Calculations on Sc2Ir (Fd-3m) with DFT-r2SCAN yield a theoretical density of 8.12 g/cm3, an energy above the convex hull of competing phases of 50 meV per atom, an atomization energy per atom of 5.85 eV per atom and a D(E_F) of 1.07 per eV per atom.

Calculations on MoGaB (P-3m1, trigonal) with DFT-r2SCAN yield a theoretical energy band gap of 0.00 eV.

With r2SCAN+rVV10, we obtain for the (001) surface of SbPO4 (P4/nmm) a γ_surf of 0.14 J/m^2.

With DFT-r2SCAN, we obtain for a Nb2MnFe3(11-21) slab (P63/mmc, hexagonal) a γ_surf of 2.69 J/m^2.

Calculations on Fe5Si3 (P4/mmm, tetragonal) with DFT-r2SCAN yield a site magnetic moment (max.) of 2.32 Bohr magnetons, a saturation magnetization of 0.00 T, an unsigned degree of spin polarisation at E_F of 0.00 % and an E(lowest non-FM order) − E(FM) of -20 meV per magnetic atom. In the lab, Fe5Si3 (D8_8 (Mn5Si3 type), P63/mcm) shows an ordered moment of 1.55 μB (for Fe, 0 K, 6g site). In the lab, Fe5Si3 (P63/mcm) shows a saturation magnetisation of 0.75 T.

With DFT-r2SCAN, we obtain for Si4C4HF (P3m1, trigonal) (plane: (0 0 1), along: 1 0 0) a theoretical shear strength of the (001) planes in the a direction of 0.2 GPa and a shear strain corresponding to the ideal shear strength of 3 %.

Calculations on Li2NbF6 (P-31m) with DFT-r2SCAN yield a theoretical density of 3.79 g/cm3, an energy above the convex hull of competing phases of 2 meV per atom and an atomization energy per atom of 4.91 eV per atom.

Calculations on SrZn2Te2O7 (C2, monoclinic) with DFT-r2SCAN yield a net spin moment of 0.00 Bohr magnetons per atom.

Calculations on CaHf5Pd (P2/m) with DFT-r2SCAN yield a ΔE_f of -0.15 eV per atom.

Calculations on PdVSe4 (P63/mmc, hexagonal) with DFT-r2SCAN yield a ΔE_f of -0.52 eV per atom.

With DFT-r2SCAN, we obtain for Cr8B (Cmcm, orthorhombic) an average volume per atom of 11.8 Å³/atom.

With DFT-r2SCAN, we obtain for In7Si2 (R-3m, rhombohedral) a net spin moment of 0.00 Bohr magnetons per atom.